Calculations on neutral V_Se (site 4 of 4) in hexagonal ordered Ga0.75Al0.25Se [P6_3mc] (supercell size: 48 atoms, reference: pure elements) with optB88-vdW (remark: doubtful: it includes the strain energy of another functional's geometry) yield a formation energy of 2.54 eV.
With r2SCAN+rVV10, we obtain for V substituting for Mn (next to 4 Co and 4 Mn) in Mn2CoAl [F-43m] (1 in 16) (remark: doubtful) a substitution energy of -0.23 eV.